With r2SCAN+rVV10, we obtain for wurtzite CaO with 1 Be on Ca sites in a 16-formula-unit supercell (cell and ions fully relaxed at 0 GPa, P1) (remark: not checked against measurements; the wurtzite cell's phonons weren't tested) a min(a, b, c) of 3.841 Å, a second-largest lattice parameter of 3.967 Å, a largest unit cell length of 4.746 Å, a V/f.u. of 31.76 Å3 and a greatest distance of any atom from its ideal site of 1.34 Å.

With r2SCAN+rVV10, we obtain for the anatase polymorph of TiO2 with substitution of 1 Ti by In and 1 O by F in every 16 formula units (stress-free orthorhombic cell (Pmm2), most stable ordering examined) (remark: not checked against measurements) a min(a, b, c) of 3.786 Å, a second-largest lattice parameter of 3.787 Å, a largest unit cell length of 9.692 Å, a V/f.u. of 34.74 Å3 and a greatest distance of any atom from its ideal site of 0.41 Å.